Calculated properties

## CaAgAu2 intermetallic (Cmcm, No. 63)
r²SCAN results
interband ε2 (0.5 eV): 42
interband ε2 (0.75 eV): 39
interband ε2 (1 eV): 46
interband ε2 (1.25 eV): 35
interband ε2 (1.5 eV): 21
interband ε2 (2 eV): 10

## La2Rh3CuAs4 (P-4m2)
r²SCAN results
interband ε2 (3 eV): 12
interband ε2 (5 eV): 8.5

## CuAg9 intermetallic (Pmmm, No. 47)
r²SCAN results
interband ε2 (3 eV): 1.5
interband ε2 (5 eV): 4.1

## Ca2MgNi2 intermetallic (C2/c, No. 15)
r²SCAN results
interband ε2 (0.5 eV): 69
interband ε2 (0.75 eV): 49
interband ε2 (1 eV): 32
interband ε2 (1.25 eV): 30
interband ε2 (1.5 eV): 23
interband ε2 (2 eV): 15

## AsSc4Te3 (Cmmm, No. 65)
r²SCAN results
interband ε2 (0.5 eV): 21
interband ε2 (0.75 eV): 17
interband ε2 (1 eV): 17
interband ε2 (1.25 eV): 10
interband ε2 (1.5 eV): 6.7
interband ε2 (2 eV): 6.1

## C2GeNNb4 (P-6m2, No. 187)
r²SCAN results
interband ε2 (3 eV): 14
interband ε2 (5 eV): 10

## CoAgZn6 intermetallic (P4/mmm, No. 123)
r²SCAN results
interband ε2 (0.5 eV): 35
interband ε2 (0.75 eV): 42
interband ε2 (1 eV): 45
interband ε2 (1.25 eV): 34
interband ε2 (1.5 eV): 30
interband ε2 (2 eV): 26

## Nb2RuTe4 (C2/m)
r²SCAN results
interband ε2 (3 eV): 14
interband ε2 (5 eV): 11

## ZrCr2Al4 intermetallic (I4/mmm, No. 139)
r²SCAN results
interband ε2 (3 eV): 18
interband ε2 (5 eV): 10

## SrLaZn10 (Pmmm)
r²SCAN results
interband ε2 (0.5 eV): 75
interband ε2 (0.75 eV): 39
interband ε2 (1 eV): 24
interband ε2 (1.25 eV): 25
interband ε2 (1.5 eV): 29
interband ε2 (2 eV): 27

## YScAgAu intermetallic (F-43m, No. 216)
r²SCAN results
interband ε2 (0.5 eV): 90
interband ε2 (0.75 eV): 36
interband ε2 (1 eV): 14
interband ε2 (1.25 eV): 8.8
interband ε2 (1.5 eV): 8.8
interband ε2 (2 eV): 6.6

## NbZn3Al3 (R-3m)
r²SCAN results
interband ε2 (3 eV): 18
interband ε2 (5 eV): 12

## NbMoGaC (niobium molybdenum gallium carbide) (P-3m1, No. 164)
r²SCAN results
interband ε2 (0.5 eV): 38
interband ε2 (0.75 eV): 36
interband ε2 (1 eV): 25
interband ε2 (1.25 eV): 32
interband ε2 (1.5 eV): 21
interband ε2 (2 eV): 15

## La4S3Sb (Pmmm, No. 47)
r²SCAN+rVV10 results
interband ε2 (3 eV): 4.8
interband ε2 (5 eV): 5.2

## Ca6MgAg5 intermetallic (P2/m, No. 10)
r²SCAN results
interband ε2 (0.5 eV): 25
interband ε2 (0.75 eV): 8.3
interband ε2 (1 eV): 5.4
interband ε2 (1.25 eV): 5.3
interband ε2 (1.5 eV): 5.6
interband ε2 (2 eV): 6.6

## MgAg6Ga intermetallic (P4/mmm, No. 123)
r²SCAN results
interband ε2 (0.5 eV): 93
interband ε2 (0.75 eV): 41
interband ε2 (1 eV): 25
interband ε2 (1.25 eV): 13
interband ε2 (1.5 eV): 10
interband ε2 (2 eV): 7.3

## La2SnSe (lanthanum tin selenide) (Cmcm, No. 63)
r²SCAN+rVV10 results
interband ε2 (3 eV): 7.2
interband ε2 (5 eV): 8.4

## SrY6Te8 (strontium yttrium telluride) (Fm-3m, No. 225)
r²SCAN+rVV10 results
interband ε2 (0.5 eV): 2.9
interband ε2 (0.75 eV): 2.8
interband ε2 (1 eV): 5.0
interband ε2 (1.25 eV): 2.4
interband ε2 (1.5 eV): 1.7
interband ε2 (2 eV): 1.2

## YNiP (yttrium nickel phosphide) (P-6m2, No. 187)
r²SCAN results
interband ε2 (0.5 eV): 39
interband ε2 (0.75 eV): 13
interband ε2 (1 eV): 20
interband ε2 (1.25 eV): 13
interband ε2 (1.5 eV): 13
interband ε2 (2 eV): 10

## TmCr2Si2 (I4/mmm)
r²SCAN results
interband ε2 (3 eV): 19
interband ε2 (5 eV): 7.3

## Ag2Au4Al intermetallic (Cmmm, No. 65)
r²SCAN results
interband ε2 (3 eV): 4.3
interband ε2 (5 eV): 4.2

## Tm5Si3C (P63/mcm)
r²SCAN results
interband ε2 (3 eV): 12
interband ε2 (5 eV): 7.6

## Ca2ScPd5Zn2 (P4/mbm)
r²SCAN results
interband ε2 (3 eV): 6.6
interband ε2 (5 eV): 6.4

## La2RhAg intermetallic (R-3m, No. 166)
r²SCAN results
interband ε2 (0.5 eV): 69
interband ε2 (0.75 eV): 34
interband ε2 (1 eV): 28
interband ε2 (1.25 eV): 27
interband ε2 (1.5 eV): 21
interband ε2 (2 eV): 16